First-principles data

InNbO$_{4}$ (indium niobate) (No. 13), start: r²SCAN by G₀W₀@r2SCAN => minimum direct gap from r²SCAN-based G₀W₀ 5.18 eV, energy difference between the lowest direct and fundamental quasiparticle gaps (G₀W₀, r²SCAN starting point) 0.11 eV
CuMn2F9 (P-3m1) by r²SCAN => V/N 13.6 Å³/atom
Er-Mn-Bi compound Er$_{6}$MnBi$_{2}$ (No. 189) by r²SCAN => minimum site-exchange energy of two unlike atoms 2.00 eV
La-Cu-Ga compound La$_{2}$Cu$_{2}$Ga (No. 71), (112) slab by r²SCAN => workfunction 3.16 eV
calcium palladium zinc arsenide Ca$_{3}$Pd$_{2}$Zn$_{2}$As$_{4}$ (No. 164) by r²SCAN => total magnetic moment per atom 0.00 μB per atom
Sr-Ag-In compound SrAg$_{2}$In$_{2}$ (No. 62) by r²SCAN => total magnetic moment per atom 0.00 μB per atom
LaSnSbO₆ (No. 149) by r²SCAN => total magnetic moment per atom 0.00 μB per atom
Sb2TeSe2 (R3m) by HSE06 => computed minimum direct energy gap 0.50 eV
Ru-Rh compound RuRh$_{4}$ (No. 87), (231) slab by r²SCAN => workfunction 4.80 eV
InGaTe3 (Cc) by an optimally tuned hybrid (PBE-based) => tuned fraction of short-range exact exchange 30.7 %, ⟨r²⟩ − ⟨r⟩² of the Wannier function used for tuning 3.20 Å²
potassium dysprosium sulfide KDy$_{3}$S$_{4}$ (No. 194) by r²SCAN (remark: 4f moments left out) => total magnetic moment per atom 0.00 μB per atom
ScGe$_{2}$ (scandium digermanide) (No. 63) by RPBE (remark: −1.24 eV on another face) => O adsorption energy (RPBE) -0.77 eV
Mg$_{2}$GeSiN$_{4}$ (No. 31) by r²SCAN => STH level depth 0.80 eV, energy gain upon hole self-trapping 0.25 eV
barium sulfide Ba$_{2}$S$_{3}$ (No. 109), (100) slab by the study of adsorption in HSE06+D4 (starting from r2SCAN+rVV10's structures) (remark: at this coverage) => energy change on hydrogen adsorption using the HSE06 hybrid functional with Grimme's D4 dispersion 0.76 eV
Pr-Ni compound Pr$_{3}$Ni (No. 62), point defect $\mathrm{H_{i}}$ by r²SCAN (remark: 4f moments left out) => H binding energy (one added atom) 0.81 eV, relaxation volume of one H interstitial 2.2 Å³, net cell magnetic moment change ΔM for one added H atom 0.99 μ_B
scandium hafnium oxide ScHf$_{3}$O (No. 221) by r²SCAN => ΔE$_{f}$ -1.05 eV/atom
Mn-Fe-Al compound Mn$_{2}$Fe$_{5}$Al (No. 139), vacancy: Fe1 by two-component LDA => share of the positron within 2 Å of the missing Fe1 75 %
Ag$_{7}$ZnP$_{8}$O$_{28}$ (No. 5) by HSE06 => computed energy gap 2.02 eV
SnCu$_{2}$Se$_{2}$S (No. 36) by GGA-PBEsol => total magnetic moment per atom 0.00 μB per atom
hafnium molybdenum nitride HfMoN$_{2}$ (No. 166) by HSE06 => total magnetic moment per atom 0.00 μB per atom
Al$_{27}$Cu$_{9}$As$_{17}$PSe$_{18}$ (No. 25), (111) slab by r²SCAN (remark: may be polar) => surface energy σ 0.87 J m⁻²
zinc platinum fluoride ZnPtF$_{6}$ (No. 148), (01$\bar{1}$2) slab by r2SCAN+rVV10 => VBM depth below vacuum 8.85 eV
calcium platinum nitride Ca$_{2}$PtN$_{2}$ (No. 71), neutral point defect $\mathrm{V_{N}}$, N-rich conditions by r²SCAN => formation energy E$_{f}$ 1.54 eV
hexagonal GaInO$_{3}$ (No. 194) by r²SCAN => ΔE$_{f}$ -1.97 eV/atom
Sr-Pd-Sn compound SrPdSn$_{3}$ (No. 107) by r²SCAN => total magnetic moment per atom 0.00 μB per atom
scandium titanium tungsten boride Sc$_{8}$Ti$_{9}$WB$_{36}$ (No. 166), (01$\bar{1}$2) slab by r²SCAN => workfunction 4.08 eV
Ba-Cu-Zn compound BaCu$_{2}$Zn$_{3}$ (No. 191) by r2SCAN+rVV10 => K$_{0}$ 70 GPa
strontium zirconium nitride Sr$_{4}$ZrN$_{4}$ (No. 2), (011) slab by r²SCAN => VBM depth below vacuum 1.93 eV
scandium selenide ScSe$_{2}$ (No. 12), point defect $\mathrm{Mg_{i}}$ by the study of a defect (r2SCAN, against HSE06's band edges) => E$_{f}$(defect) at E$_{F}$ = (E$_{V}$ + E$_{C}$)/2 for the most favorable chemical potentials 1.03 eV, formation energy of the interstitial with the Fermi level at midgap, referenced to the pure element -1.96 eV
gallium aluminum antimonide GaAl$_{4}$Sb$_{5}$ (No. 44) by r²SCAN (remark: no self-trapped carrier was found) => energy gain upon hole self-trapping 0.00 eV
cesium phosphide Cs$_{2}$P$_{3}$ (No. 69), (110) slab by r2SCAN+rVV10 => surface energy σ 0.24 J m⁻²
LiCu7Ga8O16 (P1), (010) surface by r²SCAN (remark: may be polar) => surface energy σ 1.02 J m⁻²